Calculated properties

1. polar orthorhombic (Pca21) Hf0.5Zr0.5O2 with Gd on 12.5% of the cation sites, Si on 6.25% of the cation sites and compensating vacancies on 3.12% of the O sites, stress-free, one quasi-random Hf13Zr13Gd4Si2O62 cell, single domain, axis 1 the long one and 3 along the polarization as counted from fluorite: r²SCAN+rVV10 (remark: a more distorted form of the stress-free polar phase is lower) clamped-ion piezoelectric constant e33 0.49 C/m², e33^int -1.59 C/m², clamped-ion elastic stiffness C33 425 GPa
2. GaN (gallium(III) nitride), Sn-vacancy pair (Sn_Ga–Va_N), ground-state structure at each charge state q: HSE06 hybrid DFT (remark: not checked against measurements) ΔE^f (q = 0, hydrostatic, ΔV/V0 = -1.5%) 75 meV, ΔE^f (q = 0, hydrostatic, ΔV/V0 = +1.5%) -84 meV, strain-induced shift in formation energy under -2% in-plane biaxial strain on (001), charge state q = 0 70 meV, strain-induced shift in formation energy under +2% in-plane biaxial strain on (001), charge state q = 0 -183 meV, strain-induced shift in formation energy for the lowest-energy defect orientation, uniaxial stress along [100], -1% strain, q = 0 -69 meV, strain-induced shift in formation energy for the lowest-energy defect orientation, uniaxial stress along [100], +1% strain, q = 0 -74 meV
3. Si (elemental silicon), Al-Te pair (Al_Si–Te_Si), charge 0, spin 1/2, about C3v symmetry, nucleus: Si with 4 Si at 2.35 to 2.36 Å, 5.77 Å from the atom with the most spin, mean of 3 alike: HSE06 hybrid DFT (remark: the cell is far too small for this state) spin-up minus spin-down electron count in the atom's Voronoi cell 0.004 electrons, integrated s spin density inside the atomic PAW sphere 0.002 electrons
4. an extra Ru atom in amorphous GeO2, charge +3, Fermi level at mid-gap, mean over cells' lowest sites: DD-PBE0 on r²SCAN geometries (remark: not checked against measurements; a learned potential made the glass) solution energy (atomic Ru reference) -2.70 eV
5. Au/ML-MoS2 (single adatom) at 1.5% biaxial tension: rev-vdW-DF2 (remark: the same calculation in r2SCAN+rVV10 missed its lab check on metal adatoms) E_ads (vs. isolated atom, negative = bound) -0.917 eV
6. CH3 adsorbed on Si-terminated PtSi(011) (axes b < a < c) precovered with 4.4 PF3 per nm², slab cell with a surface area of 1.58 nm²: optB88-vdW//rev-vdW-DF2 (remark: the same calculation in rev-vdW-DF2 missed its lab check on clean surfaces; the layer rearranges into a lower form than its reference; an adsorbed state may be short-lived; the search may have missed a lower arrangement of the layer) binding energy to the surface (negative if bound) -2.83 eV, ΔE_ads relative to the clean surface (positive = weaker adsorption) 0.16 eV
7. zero-bias MIM junction of FE ZrO2(111) (Pca2_1) with Ru(0001) on both sides, 6 cation planes thick, hcp Ru strained to fit the film, abrupt single-domain model, polarization counted from cubic fluorite, polarized from bottom to top, with one O vacancy just under cation plane 3 from the bottom (by its place in the cubic fluorite), on a site that is threefold in the bulk, one per 46 Å², neutral cell: r²SCAN+rVV10 (remark: not checked against measurements; includes a change in the film far from the defect) formation energy of a vacancy with respect to O2 at 0 K, without correction 6.29 eV
8. γ-InSe (R3m) doped with Cd on 6.25% of the In sites (1.1×10²¹ cm⁻³), no SOC, bulk layered, periodic neutral dopants at the undoped r2SCAN+rVV10 lattice constants, 3m site beside 3 Se and 1 In, lower half of the layer in z: HSE06 on r²SCAN+rVV10 geometries (remark: not checked against measurements; another form is close in energy, and other methods may prefer it) ratio of free-hole concentration to dopant concentration 1
9. monoclinic hafnium dioxide in P21/c, Ir incorporated on the Hf sublattice (Ir_Hf), charge +2, spin 3/2, about C1 symmetry, nucleus: Hf with 7 O at 2.02 to 2.40 Å, 3.39 Å from the atom with the most spin: HSE06 hybrid DFT (remark: hardly checked against measurements for such a metal; the ground state is unsure; the isotropic part lacks core polarization) principal component of A(¹⁷⁷Hf) with the smallest absolute value 4.36 MHz, hafnium-177 hyperfine interaction tensor eigenvalue with the middle absolute value 4.73 MHz, ¹⁷⁷Hf A-tensor eigenvalue of largest magnitude 6.45 MHz
10. bixbyite In2O3 in Ia-3, Zn on In's site next to interstitial H, on the In site with 6 O neighbours at a mean 2.19 Å, net spin 1 μB at charge +1 and 0 μB at charge 0, in a metastable form at charge 0: HISS (remark: the carrier changes its orbital on the way; such barriers missed their lab check, and real ones can be far lower) classical thermal barrier for electron capture from the 1D configuration-coordinate model, starting charge state +1 0.28 eV, Marcus activation energy for electron capture by the defect in charge state +1 0.34 eV
11. gas-phase formation of B(CH3)2(OCH3) and CH4 from B(CH3)3 and CH3OH by protonolysis: CCSD(T)//ωB97X-D3(BJ) (remark: the same calculation in ωB97M-V missed its lab check on activation energies) activation enthalpy at 298 K relative to the separated reactants on the singlet surface 78.7 kJ mol⁻¹
12. one Rh atom filling a monovacancy 1.2 Å beneath the Cu(110) surface: RPBE on rescaled rev-vdW-DF2 geometries (remark: the same calculation in rev-vdW-DF2 missed its lab check on pure metals) substitution energy E_sub (Rh on the Cu site, elemental solid reference states) -0.01 eV, ΔE_seg (this site minus the equivalent site at 3.7 Å depth) 0.08 eV
13. chlorine substituting for oxygen in amorphous indium gallium oxide with In:Ga = 1:2, O site originally coordinated by Ga (1.83 Å) and two In (2.06 and 2.15 Å): HISS (remark: a learned potential made the glass; not checked against measurements; one site in one model) Fermi level, counted upwards from the conduction band minimum, at which the ion takes two electrons and parts into a neutral O vacancy and a distant ion (charge +1) -0.02 eV
14. SiO2(101) (α-cristobalite, single SiOH: 4.9 nm⁻²), V atom (in C6H13O3V; bonded to 3 O, and to 2 O of the surface) of the adsorbed product of the step O-VO(OiPr)2* + H → O-VO(OiPr)(OCMe2)* + H2 (earlier: VO(OiPr)3 binds at O-H and loses OiPr as iPrOH), adsorbed at an areal density of 0.61/nm²: HSE06 ΔSCF on r²SCAN+rVV10 geometries (remark: not checked against measurements; the product may have lower forms; about the mean of a spin-split line; less sure for a transition metal in a compound) core-level V 2p3/2 binding-energy shift (relative to V bonded to 4 O in gaseous VO(OiPr)3) -1.28 eV
15. rhombohedral lanthanum aluminum oxide in R-3c, Mn_i migration, path: the lowest for long-range travel along one line, charge 0: r2SCAN meta-GGA (remark: rough, as the host's stress is far from linear; a rival form or path lies close; not checked against measurements) migration volume ΔVm = ∂Em/∂P 4.6 Å^3
16. bare m-ZrO2(001) surface, etch step F2(g) → 2 F (each on 2 Zr), with the surface's Zr-O and O-O formed, and Zr-O parted (F2 breaking its F-F bond), 1.07 nm² slab cell: r²SCAN+rVV10 (remark: other bonds change too; the surface is metastable, as it has a lower form) zero-point vibrational energy correction to the reaction energy, separated reactants to product 0.07 eV